Computed values

Crystal, Space group, System, Functional, Remark, Result
amorphous In-Zn oxide (In:Zn = 1:3), -, "O atom (bonded to 2 In and 2 Zn; 2.24 Å from the defect) at an O vacancy (charge +2; the missing O was bonded to 1 In and 4 Zn; nearest metals Zn at 2.0 Å, Zn at 2.0 Å, In at 2.3 Å, Zn at 2.8 Å and Zn at 2.9 Å)", DFT-r2SCAN, "not checked against measurements; a learned potential made the glass; without the cell's charged background, about 0.2 eV higher per unit of positive charge; with the core hole its sign may differ", "O 1s binding energy shift in the initial-state approximation, relative to the O mean in the pristine film 0.56 eV; initial-state O 1s core-level binding energy shift relative to the same atom in the defect-free structure 0.23 eV"
α-cristobalite SiO2(101) with 4.9 Q³ silanols/nm², -, "surface O atom (bonded to H and Si, and to Hf of the adsorbate; level with the adsorbate-free surface's top heavy atom) beside the adsorbed product of the step O-HfCl(OH)2* + H2O → O-Hf(OH)3* + HCl (earlier: HfCl4 binds at O-H and loses Cl as HCl, then H2O replaces the grafted group's Cl with OH, releasing HCl (twice)), coverage 0.61 per nm²", r2SCAN+rVV10, the product may have lower forms, O-H bond distance 0.97 Å; O-Si bond distance 1.67 Å; O–Hf bond length to the adsorbate 2.36 Å
amorphous Al2O3 with 7.2 OH per nm², -, "reaction O-[C3H9Si]* + MoO2Cl2 → O-MoOCl2(O[C3H9Si])* at a full inhibitor layer of hexamethyldisilazane (bound by SiMe3(NHSiMe3) + H* → SiC3H9* + SiC3H11N; 2.7 per nm²), 1.11 nm² cell, gas at 10 Pa", transition-state theory on r2SCAN+rVV10, "not checked against measurements; one patch of a glass that a learned potential made; the product can fall back, so it assumes a further step that takes 1 s; the slab has a lower form; with estimated vibrations", "log10 of the net rate per site in s⁻¹ at 250 °C, ignoring competing reactions -10.0; log10 of the net rate per site in s⁻¹ at 400 °C, ignoring competing reactions -10.4; log10 of the net rate per site in s⁻¹ at 550 °C, ignoring competing reactions -10.9"
Ag solute at the (10-12)[1-210] symmetrical tilt grain boundary in hcp Ru, -, "substituting for Ru 1.3 Å from the boundary plane, one solute atom per 0.69 nm²", DFT-r2SCAN, this method missed its lab check, energy change on moving the solute from a substitutional site in bulk Ru to the segregation site -0.32 eV
bixbyite In2O3, Ia-3, "Na on In's site, charge -1, spin 1/2, on the In site with 6 O at a mean 2.18 Å, about C1 symmetry, nucleus: In with 6 O at 2.08 to 2.40 Å, 2.4 Å from the atom with the most spin", DD-PBE0 on HSE06 geometries, this charge is never the stable one, NQCC of ¹¹⁵In 129 MHz; N↑ − N↓ in the atom's Voronoi cell -0.006 electrons
one N atom replacing one O atom in amorphous In-Zn oxide (In:Zn atomic ratio 1:2), -, "at an O site originally bonded to Zn at 1.92 Å, Zn at 1.99 Å, Zn at 2.08 Å, In at 2.10 Å, Fermi level at the conduction band minimum, against ½N2 and ½O2", HSE06 (relaxed in HSE06), "a learned potential made the glass; not checked against measurements, and a related check on crystals missed; one site in one model", E^f (q = +1) 4.65 eV; E^f (q = 0) 4.78 eV; E^f (q = -1) 3.84 eV
amorphous indium gallium oxide with an atomic In:Ga ratio of 3:1, -, "In atom (neighbours O at 2.07, 2.07, 2.12, 2.18 and 2.34 Å; nearest metal In at 3.08 Å; 3.35 Å from the defect) at interstitial H (charge +1; as a hydroxyl; nearest metals Ga at 2.3 Å, In at 2.6 Å, In at 2.8 Å, In at 3.0 Å and In at 3.0 Å)", LAK ΔSCF on r2SCAN geometries, "not checked against measurements; a learned potential made the glass; without the cell's charged background, about 0.2 eV higher per unit of positive charge", In 3d core-level shift (CLS) from the mean In binding energy in the pristine film 0.14 eV
aqueous reaction of the OH⁻ ion with B(OH)F-OSi(OH)3 (a model cluster for borosilicate glass) that breaks the B–O bond, -, "3 further explicit waters, etchant at 1 mol/L, associative path", r2SCAN-D4/SMD//B3LYP-D4, this method missed its lab check, Gibbs free energy of activation ΔG‡ at 25 °C for the greatest climb from the reactants or any previously reached minimum 59.1 kJ mol⁻¹; decadic logarithm of the Eyring–Polanyi rate per bond in s⁻¹ at 25 °C with etchant at 1 mol dm⁻³ 2.4
YIr4B4, P42/n, r2SCAN structure, r2SCAN + spin-orbit coupling, -, ⟨vF⟩ 3.32 ×10⁵ m/s
zinc-blende ZnSe, F-43m, interstitial Ru, DFT-r2SCAN, -, Bader charge of the Ru atom in charge state +2 0.39 e; Bader charge of the Ru atom in charge state +1 0.23 e; Bader charge of the Ru atom in charge state 0 0.07 e
gas-phase ligand-exchange reaction Ga(CH3)3 + SiH2Cl2 → GaH(CH3)2 + SiHCl2CH3, -, -, ωB97M-V//ωB97X-D3(BJ), not checked against measurements, "enthalpy of activation at 298 K (singlet pathway, from separated reactants) 85.0 kJ mol⁻¹"
interstitial H in amorphous InGaZnO4, -, mean over sites, DFT-HSE06, a learned potential made the glass; not checked against measurements; in r2SCAN it would probably ionise first at some sites, "minimum single-hop migration barrier of H among metal sites, q = -1 0.80 eV"